{"compound": "elementary step Ir(acac)(CO)₂(ads) → Ir(acac)(CO)(ads) + CO(ads) on NH-precovered Ir(111) (5.6 NH/nm²)", "system": "1.61 nm² cell, acac: acetylacetonate", "method": "harmonic transition-state theory on optB88-vdW//rev-vdW-DF2", "remark": "the same calculation in rev-vdW-DF2 missed its lab check on clean surfaces' barriers; the layer has a lower arrangement that the search missed; the search may have missed a lower arrangement of the layer; may be too fast, as any rise to the separated fragments isn't counted", "log10(k_f/s⁻¹) at 200 °C": 5.6, "log10(k_f/s⁻¹) at 300 °C": 6.9, "log10(k_f/s⁻¹) at 400 °C": 7.9, "log10(s_r) at 300 °C, with s_r the reactive sticking coefficient without blocking by the layer": 0.0}